Simulation summary

OH-terminated SiO2(101) (α-cristobalite, single silanols, 4.9 OH nm⁻²), etch step (*NH)SiF3 + H2O(g) → *NH2 + SiF3(OH)(g) (H2O breaking the last Si-N back bond), simulation cell of 1.63 nm² / HSE06-D3(BJ)//r²SCAN+rVV10 with a ωB97M-V cluster correction (remark: not checked against measurements; a better way to the gas may need less) / desorption energy E_des of the volatile product: 0.95 eV